With r2SCAN+rVV10, we obtain for the etch step (*NH)(*O)SiF2 + HF(g) + HF(g) → (*O)SiF3···*NH2 + HF(g) (HF adding across the Si-N back bond, with a second HF as the proton's relay; once the site has reacted with 1 HF) on a-Si2N2O with coverages of 1.7 nm⁻² for NH2, 3.4 nm⁻² for OH and 3.4 nm⁻² for NH (Si center with initial d(Si–F) = 1.58, 1.60 Å, d(Si–O) = 1.62 Å and d(Si–N) = 1.68 Å, cell area 1.18 nm²) (remark: one patch of a glass that a learned potential made; one site of one small amorphous model; the surface is metastable, as it has a lower form) a Hirshfeld partial charge on the reacting nitrogen in the transition state of -0.19 e.